Calculated properties

- amorphous InGaO_x (In/Ga = 1/5), O atom (bonded to 3 Ga; 3.28 Å from the defect) at an O vacancy (charge 0; the missing O was bonded to 1 In and 2 Ga; nearest metals In at 1.8 Å, Ga at 1.8 Å, Ga at 3.0 Å, Ga at 3.1 Å and Ga at 3.5 Å): HSE06 on r²SCAN geometries (remark: such values missed their lab check; a learned potential made the glass) NQCC C_Q for ¹⁷O 5.71 MHz
- amorphous InZnO_x (In/Zn = 2/1), O atom (bonded to 1 In and 2 Zn; to 2 In and 2 Zn without the defect; 2.59 Å from the defect) at an O vacancy (charge +2; the missing O was bonded to 3 In and 1 Zn; nearest metals In at 2.3 Å, Zn at 2.4 Å, In at 2.7 Å, In at 2.8 Å and In at 3.0 Å): DFT (r2SCAN) (remark: such values missed their lab check; a learned potential made the glass; includes a lasting rearrangement of the glass) NQCC C_Q for ¹⁷O 3.57 MHz, EFG asymmetry parameter η 0.16
- amorphous InZnO_x (In/Zn = 1/1), O atom (bonded to 1 In and 3 Zn; 3.87 Å from the defect) at an O vacancy (charge +2; the missing O was bonded to 2 In and 2 Zn; nearest metals In at 2.2 Å, Zn at 2.3 Å, Zn at 2.5 Å, In at 2.7 Å and Zn at 2.9 Å): LAK on r²SCAN geometries (remark: such values missed their lab check; a learned potential made the glass; includes a lasting rearrangement of the glass) NQCC C_Q for ¹⁷O -2.35 MHz
- In-Ga-Zn oxide (amorphous, 1:4:1 metal atomic ratio), O atom (bonded to 3 Ga at 1.86 to 2.05 Å), defect-free, melt-quenched sample 8: r²SCAN with semicore states (remark: such values missed their lab check; a learned potential made the glass) NQCC C_Q for ¹⁷O 5.13 MHz
- In-Ga-Zn oxide (amorphous, 10:1:1 metal atomic ratio), O atom (bonded to 3 In and 1 Ga at 1.94 to 2.29 Å), defect-free, melt-quenched sample 5: LAK on r²SCAN geometries (remark: such values missed their lab check; a learned potential made the glass) NQCC C_Q for ¹⁷O 4.49 MHz
- In-Ga-Zn oxide (amorphous, 3:2:1 metal atomic ratio), O atom (bonded to 2 In and 1 Ga; 3.05 Å from the defect) at an O vacancy (charge 0; the missing O was bonded to 3 In and 1 Ga; nearest metals In at 1.9 Å, In at 2.1 Å, In at 2.4 Å, Ga at 2.4 Å and Ga at 3.7 Å): LAK on r²SCAN geometries (remark: such values missed their lab check; a learned potential made the glass; it may ionize in a larger cell) NQCC C_Q for ¹⁷O 4.66 MHz
- amorphous In-Ga-Zn oxide (In:Ga:Zn = 1:1:2), O atom (bonded to 1 In, 1 Ga and 2 Zn at 1.95 to 2.09 Å), defect-free, quenched sample 8: r²SCAN with semicore states (remark: such values missed their lab check; a learned potential made the glass) NQCC C_Q for ¹⁷O 2.34 MHz
- amorphous GaZnO_x (Ga/Zn = 2/1), O atom (bonded to 2 Ga and 1 Zn at 1.82 to 2.04 Å), defect-free, melt-quenched sample 6: r²SCAN with semicore states (remark: such values missed their lab check; a learned potential made the glass) NQCC C_Q for ¹⁷O 5.11 MHz
- amorphous In-Ga oxide (In:Ga = 1:1), O atom (bonded to 1 In and 2 Ga; 3.46 Å from the defect) at an O vacancy with one H 2.1 Å away (charge -1; as H on metal; the missing O was bonded to 1 In and 2 Ga; the metals nearest to the vacant site are Ga at 1.4 Å, In at 1.7 Å, Ga at 2.5 Å, Ga at 3.4 Å and Ga at 3.4 Å): DFT (r2SCAN) (remark: such values missed their lab check; a learned potential made the glass; the structure isn't a minimum in HSE06; metals trap two of the electrons, and in HSE06 such forms are almost never as stable as charge +1) NQCC C_Q for ¹⁷O 6.34 MHz, EFG asymmetry parameter η 0.59
- amorphous InGaO_x (In/Ga = 3/1), O atom (bonded to 3 In and 1 Ga at 2.04 to 2.24 Å), defect-free, melt-quenched sample 6: r²SCAN with semicore states (remark: such values missed their lab check; a learned potential made the glass) NQCC C_Q for ¹⁷O -2.55 MHz
- amorphous Ga-Zn oxide (Ga:Zn = 1:1), O atom (bonded to 2 Ga and 1 Zn; 2.58 Å from the defect) at an O vacancy holding two H (charge 0; as two H on metals; the missing O was bonded to 2 Ga and 1 Zn; nearest metals Ga at 1.7 Å, Ga at 2.0 Å, Zn at 2.4 Å, Zn at 3.0 Å and Zn at 3.3 Å): LAK on r²SCAN geometries (remark: such values missed their lab check; a learned potential made the glass) NQCC C_Q for ¹⁷O 4.04 MHz
- amorphous Ga-Zn oxide (Ga:Zn = 5:1), O atom (bonded to 3 Ga; 3.43 Å from the defect) at an O vacancy (charge +2; the missing O was bonded to 3 Ga; nearest metals Ga at 1.8 Å, Ga at 2.4 Å, Ga at 2.6 Å, Ga at 2.9 Å and Ga at 3.3 Å): LAK on r²SCAN geometries (remark: such values missed their lab check; a learned potential made the glass; includes a lasting rearrangement of the glass) NQCC C_Q for ¹⁷O 4.88 MHz
- amorphous Ga2O3, O atom (bonded to 3 Ga at 1.81 to 2.01 Å), defect-free, quenched sample 6: LAK on r²SCAN geometries (remark: such values missed their lab check; a learned potential made the glass) NQCC C_Q for ¹⁷O 5.07 MHz
- amorphous InZnO_x (In/Zn = 5/1), O atom (bonded to 3 In at 2.06 to 2.12 Å), defect-free, melt-quenched sample 7: LAK on r²SCAN geometries (remark: such values missed their lab check; a learned potential made the glass) NQCC C_Q for ¹⁷O 4.82 MHz
- amorphous InGaO_x (In/Ga = 1/2), O atom (bonded to 1 In and 2 Ga; to 2 In and 2 Ga without the defect; 2.51 Å from the defect) at an O vacancy (charge +2; the missing O was bonded to 1 In and 2 Ga; nearest metals Ga at 2.4 Å, In at 2.5 Å, Ga at 2.5 Å, In at 3.1 Å and Ga at 3.6 Å): DFT (r2SCAN) (remark: such values missed their lab check; a learned potential made the glass; includes a lasting rearrangement of the glass) NQCC C_Q for ¹⁷O 5.36 MHz, EFG asymmetry parameter η 0.27
- amorphous GaZnO_x (Ga/Zn = 1/5), O atom (bonded to 1 Ga and 2 Zn at 1.88 to 1.98 Å), defect-free, melt-quenched sample 6: r²SCAN with semicore states (remark: such values missed their lab check; a learned potential made the glass) NQCC C_Q for ¹⁷O 3.51 MHz
- In-Ga-Zn oxide (amorphous, 4:1:1 metal atomic ratio), O atom (neighbours Ga at 1.93 Å (which has 4 O), Ga at 2.08 Å (4 O), In at 2.13 Å (6 O), In at 2.21 Å (6 O); 2.58 Å from the defect) at interstitial H (charge -1; as H on metal; nearest metals Ga at 1.6 Å, In at 2.8 Å, In at 3.1 Å, In at 3.3 Å and Ga at 3.3 Å): LAK on r²SCAN geometries (remark: such values missed their lab check; a learned potential made the glass; usually not the lowest form at this charge) NQCC C_Q for ¹⁷O 1.69 MHz, EFG asymmetry parameter η 0.24
- amorphous GaZnO_x (Ga/Zn = 1/2), O atom (bonded to 1 Ga and 3 Zn; 2.62 Å from the defect) at an O vacancy holding one H (charge -1; as H on metal; the missing O was bonded to 1 Ga and 3 Zn; nearest metals Zn at 1.7 Å, Ga at 1.9 Å, Zn at 1.9 Å, Zn at 2.0 Å and Zn at 3.5 Å): DFT (r2SCAN) (remark: such values missed their lab check; a learned potential made the glass; it may ionize in a larger cell; metals trap two of the electrons, and in HSE06 such forms are almost never as stable as charge +1; the sign means little, as η is near 1) NQCC C_Q for ¹⁷O 2.43 MHz, EFG asymmetry parameter η 0.93
- amorphous InGaO_x (In/Ga = 2/1), O atom (bonded to 4 In; 3.55 Å from the defect) at an O vacancy (charge +2; the missing O was bonded to 2 In and 1 Ga; nearest metals Ga at 1.9 Å, In at 2.5 Å, In at 2.8 Å, In at 3.2 Å and In at 3.6 Å): LAK on r²SCAN geometries (remark: such values missed their lab check; a learned potential made the glass; includes a lasting rearrangement of the glass) NQCC C_Q for ¹⁷O -1.81 MHz
- amorphous InGaZnO$_{4}$ quenched at 270 K/ps, O atom (bonded to 2 In and 1 Ga; 3.76 Å from the defect) at an O vacancy with one H 2.7 Å away (charge -1; as H on metal; the missing O was bonded to 1 In, 1 Ga and 1 Zn; the metals nearest to the vacant site are In at 1.3 Å, Ga at 1.6 Å, Zn at 2.7 Å, In at 3.1 Å and Ga at 3.4 Å): LAK on r²SCAN geometries (remark: such values missed their lab check; a learned potential made the glass; metals trap two of the electrons, and in HSE06 such forms are almost never as stable as charge +1) NQCC C_Q for ¹⁷O 4.32 MHz
- amorphous InZnO_x (In/Zn = 1/2), O atom (bonded to 2 In and 2 Zn; 3.47 Å from the defect) at an O vacancy (charge +2; the missing O was bonded to 2 In and 2 Zn; nearest metals Zn at 2.2 Å, In at 2.5 Å, In at 2.6 Å, Zn at 2.7 Å and Zn at 3.1 Å): DFT (r2SCAN) (remark: such values missed their lab check; a learned potential made the glass) NQCC C_Q for ¹⁷O -3.85 MHz, EFG asymmetry parameter η 0.33
- In-Ga-Zn oxide (amorphous, 1:3:2 metal atomic ratio), O atom (bonded to 2 In, 1 Ga and 1 Zn at 1.93 to 2.20 Å), defect-free, melt-quenched sample 8: LAK on r²SCAN geometries (remark: such values missed their lab check; a learned potential made the glass) NQCC C_Q for ¹⁷O 2.43 MHz
- In-Ga-Zn oxide (amorphous, 3:1:1 metal atomic ratio), O atom (bonded to 4 In; 2.97 Å from the defect) at interstitial H (charge -1; as a hydroxyl; nearest metals Zn at 2.5 Å, In at 2.6 Å, In at 2.6 Å, Ga at 2.6 Å and In at 2.9 Å): HSE06 on r²SCAN geometries (remark: such values missed their lab check; a learned potential made the glass; metals trap two of the electrons, and in HSE06 such forms are almost never as stable as charge +1; includes a lasting rearrangement of the glass) NQCC C_Q for ¹⁷O 2.53 MHz
- In-Ga-Zn oxide (amorphous, 2:3:1 metal atomic ratio), O atom (bonded to 2 Ga and 1 Zn; 2.76 Å from the defect) at interstitial H (charge -1; as a hydroxyl; nearest metals Zn at 2.3 Å, Ga at 2.5 Å, In at 2.7 Å, In at 3.0 Å and Ga at 3.1 Å): DFT (r2SCAN) (remark: such values missed their lab check; a learned potential made the glass; it may ionize in a larger cell; metals trap two of the electrons, and in HSE06 such forms are almost never as stable as charge +1; includes a lasting rearrangement of the glass) NQCC C_Q for ¹⁷O 5.01 MHz, EFG asymmetry parameter η 0.43